O8 Si3 Sn1 (C2/m), pressurized to 3 GPa
functional: GGA-PBEsol
cell length a: 8.534 Å
lattice parameter b: 5.669 Å
lattice parameter c: 4.341 Å
mass per unit volume: 5.236 g/cm³
⟨d_NN⟩: 1.803 Å
minimum first-shell distance around Sn: 2.002 Å

Bi1 Sb1 Se3 (Pnma)
functional: PBE+D3(BJ)
cell length a: 11.58 Å
lattice parameter b: 4.052 Å
lattice parameter c: 11.46 Å
mass per unit volume: 7.013 g/cm³
⟨d_NN⟩: 2.742 Å

magnetite (Fe3O4) (Fd-3m), at 6 GPa
functional: GGA-PBEsol
cell length a: 8.183 Å
mass per unit volume: 5.614 g/cm³
⟨d_NN⟩: 1.885 Å
minimum first-shell distance around Fe: 1.836 Å
d_max from Fe to its first coordination shell: 2.009 Å
volume strain ε_V: -3.020 %
experiment: Fe3O4 (Fd-3m) at ambient pressure: density 5.18 g/cm³ (298 K); Fe3O4 (magnetite, Fd-3m) at ambient pressure: a = 8.391 Å (natural mineral from schist)

O4 Ru1 W1 (Cmmm), biaxially strained by -2.4% in the (001) plane
functional: GGA-PBE
cell length a: 6.654 Å
lattice parameter b: 6.743 Å
lattice parameter c: 2.924 Å
mass per unit volume: 8.834 g/cm³
⟨d_NN⟩: 1.961 Å
minimum first-shell distance around Ru: 2.001 Å

Co2 Ni1 Pt1 (R3m)
functional: GGA-PBEsol
cell length a: 2.585 Å
lattice parameter c: 24.61 Å
mass per unit volume: 13.00 g/cm³
⟨d_NN⟩: 2.462 Å

O2 Pb1 Zn1 (P4mm), pressurized to 3 GPa
functional: GGA-PBEsol
cell length a: 3.958 Å
lattice parameter c: 3.756 Å
mass per unit volume: 8.595 g/cm³
⟨d_NN⟩: 2.092 Å

Al1 O4 Sb1 (P3₁21)
functional: GGA-PBE
cell length a: 5.328 Å
lattice parameter c: 12.00 Å
mass per unit volume: 3.592 g/cm³
⟨d_NN⟩: 1.789 Å
minimum first-shell distance around Sb: 1.887 Å
d_max from Sb to its first coordination shell: 1.894 Å

Ag2 Au3 Pt4 Sn3 (P3̄m1), pressurized to 6 GPa
functional: GGA-PBEsol
cell length a: 4.543 Å
lattice parameter c: 11.26 Å
mass per unit volume: 16.04 g/cm³
⟨d_NN⟩: 2.734 Å
minimum first-shell distance around Au: 2.730 Å
d_max from Au to its first coordination shell: 3.263 Å